Simulation summary

When La2Sn3Zn5 (P-4m2, tetragonal) is calculated with r²SCAN, the ΔH_f is -0.3 eV/atom.

We ran GGA-PBEsol on Cu4RhTa (F-43m, cubic) and found that its DOS near E_F (about ±0.2 eV) is 0.325 states/eV per atom, its Voigt–Reuss–Hill shear modulus is 92.39 GPa, its E_VRH is 243.2 GPa, its elastic stiffness constant C11 is 360.9 GPa, its elastic stiffness constant C12 is 150.5 GPa and its elastic stiffness constant C44 is 84.71 GPa.

We ran r²SCAN on Al3N4Sb (Cm, monoclinic) and found that its m_e* is 0.58 m_0.

We ran GGA-PBEsol on GeMgMn2O6 (R3, rhombohedral) (remark: not the ground state) and found that its maximum local spin moment is 4.152 μB.